Simulation summary

| Formula | Symmetry | System | Functional | Remark | Result | experiment |
|---|---|---|---|---|---|---|
| hexagonal cadmium sulphide (CdS) | P6$_3$/mmc, No. 194 | (10$\bar{1}$0) facet, 13.2 Å thick film | HSE06@PBE | - | computed bandgap energy 1.3 eV | bulk CdS (wurtzite, P63mc): band gap = 2.5 eV (bulk) |
| NiAgAl2 | R-3m | (11-20) surface, 8.4 Å film | r2SCAN+rVV10 | - | average DOS within approximately ±0.2 eV of the Fermi level 0.491 states/eV per atom | - |
| tetragonal Cu$_2$SrSb$_2$ | P4/nmm, No. 129 | - | DFT-LDA | - | average DOS within approximately ±0.4 eV of the Fermi level 0.285 states/eV per atom | - |
| Si3C | P3m1 | neutral Si vacancy (site 1 of 9), 36-atom cell, C-rich | WC | doubtful: it includes the strain energy of another functional's geometry | formation energy -0.5 eV | - |